First-principles data

H-terminated Si(100)-(2×1) (one H per dimer atom), surface Si atom (bonded to H and 2 Si, and to C of the adsorbate; 0.1 Å above the adsorbate-free surface's top heavy atom; one of 2 alike) beside reacted 3-hexyne (inserted into a surface Si-Si bond), surface coverage 0.85 nm⁻² by r2SCAN on r2SCAN+rVV10 geometries (remark: other products may be lower) → ground-state partial charge on Si from Bader analysis 1.29 e, final-state partial charge on Si from Bader analysis, including the charge of the core hole 0.03 e
quartz (silica) (P3221), fluorine at an interstitial site, charge state -1 by r²SCAN → average net Bader charge of 2 silicon atoms at a distance of 2.8 Å from the defect centre 3.23 e, Bader charge of one Si atom 2.9 Å from the defect center 3.22 e, Bader charge of one Si atom 3.0 Å from the defect center 3.23 e, Bader charge of one O atom 3.0 Å from the defect center -1.62 e, Bader charge of one Si atom 3.3 Å from the defect center 3.23 e, Bader charge of one O atom 3.4 Å from the defect center -1.60 e
4H-SiC (P63mc), interstitial F next to interstitial O, 4H polytype, charge -1, on the C site with 4 Si at 1.88 to 1.90 Å by r²SCAN → Bader charge of one Si atom 1.4 Å from the defect center 2.88 e, Bader charge of one C atom 1.6 Å from the defect center -1.49 e, average net Bader charge of 2 carbon atoms at a distance of 2.4 Å from the defect centre -2.72 e, average net Bader charge of 2 silicon atoms at a distance of 2.4 Å from the defect centre 2.73 e, q_Bader(Si) at 2.8 Å from the defect centre (mean of 2 atoms, lower-valued of 2 distinct sets there) 2.75 e, Si QTAIM charge (single atom, 2.8 Å from the defect centre, higher-valued of 2 site types there) 2.81 e
β-silicon nitride, nitrogen monovacancy next to a substitutional carbon impurity at the nitrogen site, charge 0, on the N site with 3 Si at 1.73 Å and the N site with 3 Si at 1.73 to 1.74 Å, atom: Si with 1 C at 1.68 Å and 2 N at 1.70 Å, 1.7 Å from the defect by r²SCAN → ground-state q_Bader(Si) 2.80 e, Si Bader charge variation ΔQ with respect to the perfect lattice -0.28 e